Computed values

At the r²SCAN+rVV10 with HSE06 band edges level, the Si$_{\mathrm{Mo}}$ defect in 2H-molybdenum(IV) telluride (optimal growth conditions for doping, Si at -0.29 eV and Mo at -0.92 eV on a chemical-potential scale where the pure elements are 0) (remark: not checked against measurements) shows a formation energy at the VBM for charge state +1 of 1.88 eV, a formation energy at the VBM for charge state 0 of 2.21 eV, a formation energy at the VBM for charge state -1 of 2.88 eV, a formation energy at the VBM for charge state -2 of 3.96 eV and an E$_{form}$ (E$_{F}$ at midgap) of 2.21 eV. At the scalar-relativistic r²SCAN level, an isolated neutral V–Cs atom pair (lowest unrestricted SCF solution located) shows a ⟨S²⟩ at 2.2 Å of 12, a ⟨S²⟩ at 2.4 Å of 12, a ⟨S²⟩ at 2.6 Å of 12 and a ⟨S²⟩ at 2.8 Å of 12.